Simulation summary

Crystal & Symmetry & System & Functional & Remark & Work function Φ [eV] \\
\hline
Ti-V-Co-Al compound TiVCoAl & F-43m & (110)-oriented surface, 4.2 Å film & r2SCAN+rVV10 & - & 4.14 \\
Ru-Co-Cu compound RuCoCu & - & (10-10) surface slab, about 9 Å thick & PBEsol & - & 4.76 \\
Ta-Nb compound Ta2Nb & P-3m1 & (10-10)-oriented surface, 4.0 Å film & PBEsol & - & 4.20 \\
tetragonal GeP & I4mm & (110) surface, 7.5 Å film & BEEF-vdW & - & 4.84 \\
Hf-Ir-Au compound Hf4IrAu & P4/mmm & (110)-oriented surface, 6.8 Å film & r2SCAN+D3(BJ) & - & 3.92 \\
Au-Sn-Bi compound Au2SnBi & Pmmn & (100)-oriented surface, 8.8 Å film & BLYP & - & 4.03 \\
cobalt platinum germanide (CoPtGe4) & R-3m & (11-20)-oriented surface, 4.1 Å film & r2SCAN+rVV10 & - & 4.59 \\
tin selenide (Sn2Se3) & R-3c & (0001)-oriented surface, 9.7 Å film & TM & doubtful: the cell isn't fully relaxed & 4.62 \\
vanadium selenide (VSe5) & - & vanadium-site Mo (Mo(V)) in a sheet, 1 in 6 & HSE06 & doubtful: this k-mesh is coarse for a metal & 4.36 \\
Fe2Pt2Ni5 & C2/m & (001) surface, 18.7 Å film & PBEsol & - & 5.24 \\
La-Pt-Ni-In compound La2Pt3NiIn2 & P3m1 & (11-20)-oriented surface, 11.4 Å film & PBEsol & - & 3.51 \\
Zr-Bi compound Zr8Bi & I4/mmm & (001)-oriented surface, 8.4 Å film & r2SCAN+SOC & - & 3.56 \\
Ti-Pd-Ag compound Ti2Pd2Ag & - & (100) surface slab, about 15 Å thick (on the ordered crystal's own axes), with Ni for the outermost Pd & HSE06 & doubtful & 3.62 \\
heazlewoodite-type Ni3Se2 & - & (10-10)-oriented surface, 10.3 Å film & HSEsol & - & 5.27 \\
calcium zinc silicide (CaZn2Si2) & I4/mmm & (100)-oriented surface, 4.2 Å film & PBEsol & - & 3.65 \\
Rh-Zn compound Rh5Zn & - & (101) surface slab, about 10 Å thick ({331} on the underlying cubic axes) & HSE12s & - & 4.59 \\
AuSn2Sb & R-3m & (11-20) surface, 4.2 Å film & HISS & doubtful & 4.74 \\
YRh3P & I4mm & (100) surface, 5.9 Å film & HSE06 & - & 4.20 \\
indium copper cobalt antimonide (In3Cu2Co2Sb3) & P3m1 & (11-20)-oriented surface, 8.3 Å film & LDA & - & 4.64 \\
HfTi2Si2 & P4/mbm & (101) surface, 9.0 Å film & r2SCAN & - & 3.68 \\
Mg2HfGa5 & I4/mmm & (100) surface, 8.0 Å film & PBEsol & - & 4.10 \\
SrPdIn & P-62m & (10-10) surface, 19.6 Å film & PBEsol & - & 2.61 \\
scandium indium selenide (Sc2InSe) & R-3m & (11-20)-oriented surface, 5.4 Å film & mBEEF & - & 3.40 \\
calcium gold antimonide (Ca6AuSb2) & P-62m & (10-10)-oriented surface, 21.3 Å film & HSE06 & doubtful & 2.72 \\